Calculated properties

- a Si vacancy with added 4 H near the interface of SiO2 on the polar faces of 4H-SiC, 0.7 Å into the 4H-SiC from interface 1, the Si face, (0001), of 4H-SiC against SiO2: DFT (r2SCAN) (remark: one site in one model; the defect moves or rebonds away from this site; includes a wider rearrangement of the stack; its depth differs with its charge; not checked against measurements) binding energy (positive if bound) relative to 4 free H atoms (charge +1 before and after) 10.21 eV